According to r2SCAN+rVV10, a surface Si atom (bonded to 3 Si, and to S of the adsorbate; 0.2 Å above the adsorbate-free surface's top heavy atom) beside reacted H2S (split into SH (on Si) and H (on Si)) on unpassivated Si(111) surface in the 2×2 adatom–rest-atom structure (0.65 nm⁻² coverage) (remark: the real surface's full reconstruction is left out; other products may be lower) has a shortest Si–Si bond of 2.45 Å, a longest Si–Si bond of 2.47 Å and a d(Si–S_ads) of 2.15 Å.